DFT results

| Crystal | Space group | System | Method | Result |
|---|---|---|---|---|
| Co2 Sc1 Tl1 | Pmma | double counting: fixed, kelvin: 600 | PBEsol+DMFT at 600 K with a fixed double counting | magnetic-ion contribution to the states at the poorer edge of the DMFT gap (0 if there is no gap or a wide band sets it) 0.00 % |
| Fe2 Pd1 Sb6 | P2$_{1}$/c | double counting: fixed, bands: r2scan, kelvin: 600 | r2SCAN+DMFT at 600 K with a fixed double counting | magnetic-ion contribution to the states at the poorer edge of the DMFT gap (0 if there is no gap or a wide band sets it) 0.00 % |
| Co3 Fe3 Li1 P4 | P-6m2 | double counting: fixed, kelvin: 600 | PBEsol+DMFT at 600 K with a fixed double counting | magnetic-ion contribution to the states at the poorer edge of the DMFT gap (0 if there is no gap or a wide band sets it) 0.00 % |
| Ca1 Li2 Sb2 Te3 Ti3 | R3m | double counting: fixed, bands: r2scan, kelvin: 600 | r2SCAN+DMFT at 600 K with a fixed double counting | magnetic-ion contribution to the states at the poorer edge of the DMFT gap (0 if there is no gap or a wide band sets it) 0.00 % |
| As6 Ca2 Fe6 Y1 | I4/mmm | double counting: fixed, bands: pbesol, kelvin: 600 | PBEsol+DMFT at 600 K with a fixed double counting | magnetic-ion contribution to the states at the poorer edge of the DMFT gap (0 if there is no gap or a wide band sets it) 0.00 % |
| Al1 Mg3 Mo6 N12 Ni1 | P312 | double counting: fixed, bands: r2scan, kelvin: 600 | r2SCAN+DMFT at 600 K with a fixed double counting | magnetic-ion contribution to the states at the poorer edge of the DMFT gap (0 if there is no gap or a wide band sets it) 0.00 % |
| Ti8C3N4 | C2/m | - | r2SCAN+DMFT at 600 K with a fixed double counting | magnetic-ion contribution to the states at the poorer edge of the DMFT gap (0 if there is no gap or a wide band sets it) 0.00 % |
| Cu2 O4 Si1 | I4$_{1}$/amd | double counting: following, bands: r2scan, kelvin: 600 | r2SCAN+DMFT at 600 K | magnetic-ion contribution to the states at the poorer edge of the DMFT gap (0 if there is no gap or a wide band sets it) 43 % |
| Cr1 Ge4 V3 | R3 | double counting: fixed, bands: r2scan, kelvin: 600 | r2SCAN+DMFT at 600 K with a fixed double counting | magnetic-ion contribution to the states at the poorer edge of the DMFT gap (0 if there is no gap or a wide band sets it) 0.00 % |
| Fe1 Rh2 | I4/mmm | - | PBEsol+DMFT at 600 K with a fixed double counting | magnetic-ion contribution to the states at the poorer edge of the DMFT gap (0 if there is no gap or a wide band sets it) 0.00 %; mean long-time local moment on iron in dynamical mean-field theory 2.32 Bohr magnetons |
| Fe2 Pd3 Si1 | P4/mmm | double counting: fixed, bands: r2scan, kelvin: 600 | r2SCAN+DMFT at 600 K with a fixed double counting | magnetic-ion contribution to the states at the poorer edge of the DMFT gap (0 if there is no gap or a wide band sets it) 0.00 %; mean long-time local moment on iron in dynamical mean-field theory 2.75 Bohr magnetons |
| CoPdSb | P4/nmm | - | PBEsol+DMFT at 600 K with a fixed double counting | magnetic-ion contribution to the states at the poorer edge of the DMFT gap (0 if there is no gap or a wide band sets it) 0.00 % |